Simulation summary

Crystal  Symmetry  Theory  Longitudinal speed of sound in a polycrystal [km/s]  Transverse speed of sound in a polycrystal [km/s]  Elastic Debye temperature [K]
pyrite-type osmium disulfide  Pa-3  PET-MAD-S 1.6 (machine-learned potential)  6.161  3.793  505.7